Ba₃Ti₂O₃S₄ in P6₃
functional: CHGNet 0.3.0 (machine-learned potential)
elastic constant C44: 11.38 GPa
Poisson's ratio from the Hill-averaged bulk and shear moduli: 0.358
longitudinal sound velocity v_l (polycrystalline): 3.540 km s⁻¹
polycrystalline transverse sound velocity: 1.664 km s⁻¹
Debye characteristic temperature from elastic data: 195.1 K